Calculations on YHfPd₆ (space group P6₃/mmc) with DFT-r2SCAN yield a ρ_calc of 11.43 g/cm³, an energy relative to the most stable decomposition products of 28 meV/atom, a cohesive energy of 5.26 eV/atom and an electronic DOS g(EF) of 0.17 per eV per atom.